Task: estimate the DD-PBE0 on HSE06 geometries result for Va_Al-Zn_Al in 2H-AlN (charge 0, spin 1, about Cs symmetry, nucleus: N with 3 Al at 1.88 to 1.90 Å, 3.55 Å from the atom with the most spin, mean of 2 alike) (remark: the ground state is unsure; may be spin-contaminated).
Answer: ¹⁴N Fermi contact hyperfine constant 12.6 MHz, ¹⁴N dipolar HFCC A_dip (A∥ = A_iso + 2A_dip) 18.8 MHz, ¹⁴N quadrupole coupling constant e²qQ/h 5.81 MHz and net spin within the atom's Voronoi cell 0.846 electrons